Li-Cd compound LiCd2 (space group Cmcm, orthorhombic) by DFT (r2SCAN) -> net magnetization 0.00 μB per atom
CeRhZn (space group Pnma) by DFT (r2SCAN) -> D_calc 8.80 g/cm^3, decomposition energy ΔEd (compound minus competing phases) 10 meV/atom, atomization energy per atom 4.32 eV/atom, DOS(EF) 1.35 per eV per atom
barium chromium selenide (BaCrSe3) (space group P2_1, monoclinic) by DFT (r2SCAN) (remark: the magnetic order is undecided) -> max. atomic moment 2.91 μ_B, magnetic polarization J 0.25 T, magnetic energy difference ΔE = E_other − EFM (lowest-energy other order) 0.0 meV per magnetic atom
copper(II) hexafluorotitanate (space group P-1, triclinic) by DFT (r2SCAN) -> V/N 12.6 Å³/atom
iron tetrafluoride (space group P4_2/mnm, tetragonal) by r2SCAN+U -> net magnetization 0.00 μB per atom
barium strontium hafnium oxide (BaSrHf2O6) (space group Pmma, orthorhombic) by DFT (r2SCAN) -> V/N 14.2 Å³/atom
CuBS2 (space group P2_1/c, monoclinic) by DFT (r2SCAN) -> D_calc 3.88 g/cm^3, decomposition energy ΔEd (compound minus competing phases) 126 meV/atom, atomization energy per atom 4.30 eV/atom
Rb5I3BrCl (space group Imm2, orthorhombic) by r2SCAN+rVV10 -> formation enthalpy -1.86 eV/atom
rubidium lithium aluminum fluoride (Rb2LiAlF6) (space group Fm-3m, cubic), temperature: 1200 by PET-MAD -> mean CLTE, 300 K to 1200 K (MD, universal potential) 46.8 10⁻⁶/K, axial CTE anisotropy α_max − α_min (300–1200 K, universal MLIP MD) 0.0 10⁻⁶/K
CrNbVO6 (space group Cm) by DFT (r2SCAN) -> max. atomic moment 2.36 μ_B, magnetic polarization J 0.49 T, magnetic energy difference ΔE = E_other − EFM (lowest-energy other order) 6 meV per magnetic atom
AgSbP2 (space group I-42d) by r2SCAN+rVV10 -> net magnetization 0.00 μB per atom
Cr5Pt4Ge (space group P4/m) by DFT-PBE -> V/N 14.3 Å³/atom
OsSi2P4 (space group Cmc2_1, orthorhombic) by hybrid DFT (HSE06) -> calculated band gap 1.26 eV
Cs2AgICl6 (space group I4/mmm) by r2SCAN+rVV10 -> V/N 32.1 Å³/atom
iron cobalt nickel carbide (Fe4Co2Ni2C) (space group I4/mmm, tetragonal) by DFT (r2SCAN) -> calculated band gap 0.00 eV
lithium metaborate (space group P2_12_12_1, orthorhombic) by DFT (r2SCAN) -> formation enthalpy -2.54 eV/atom; vs experiment: LiBO2 (P21/c): formation enthalpy = -1019.2 kJ/mol (298.15 K)